Calculated properties

According to MACE-MPA-0 (machine-learned potential), Ca₂MnO₃ [#71] has a mean atomic volume of 13 Å³/atom.
At the SevenNet-l3i5 (machine-learned potential) level, Pu4SO3F4 [I-42m] shows a highest Γ-point phonon frequency of the simulation cell of 403.0 cm^-1.
According to SG4, Pt_Si[0] (site 1 of 3) in Y₂PtNi₃Si₄ [#115] (30-atom supercell) has a mean density of states in a window of roughly ±0.4 eV centred on EF of 0.559 states/eV per atom.
At the DFT (PBEsol) level, a slab model of the (010) surface of Ag₂PdF₄ (roughly 9 angstroms thick, using the ordered phase's crystallographic axes) shows a calculated direct band gap of 1.356 eV.
According to DFT-LDA, Ir₃B₂(0 1 0) surface [#43] (film 6.0 angstroms in thickness) has a work function Φ of 5.5 eV.
At the r2SCAN+D3(BJ) level, Au4Ag3Al [P4/mmm] shows a mean density of states in a window of roughly ±0.4 eV centred on EF of 0.259 states/eV per atom.
According to DFT (PBEsol), Sr₂BiSbO₆ [#146] has a GH of 40.76 GPa, a Young's modulus E in the Hill approximation of 107.9 GPa, an elastic stiffness constant C11 of 182.4 GPa, an elastic stiffness constant C12 of 114.1 GPa, an elastic stiffness constant C13 of 61.92 GPa and an elastic stiffness constant C33 of 121.0 GPa.
At the MS1 level, RuRh₂Ga₃ [#123] (remark: doubtful: it includes the strain energy of another functional's geometry) shows a formation energy per atom of -0.7 eV/atom.
At the DFT (PBEsol) level, ordered Sr₀.₅Ca₁.₅Zn [#123] shows a frequency of the lowest Γ-point optical mode (negative values denote imaginary frequencies) of 48.46 cm^-1.
At the HSE12 level, Ag₆Cu(112̄0) surface [#148] (film 11.2 angstroms in thickness) shows a work function Φ of 4.0 eV.
According to r2SCAN+D3(BJ), Mo₂Re₂S₅Te₃ [#6] has a mean density of states in a window of roughly ±0.4 eV centred on EF of 0.398 states/eV per atom.
At the rVV10 level, P_Se (6-fold site) in Ge₂Se₃ [#166] (1 in every 21 substituted) shows a mean density of states in a window of roughly ±0.4 eV centred on EF of 0.476 states/eV per atom.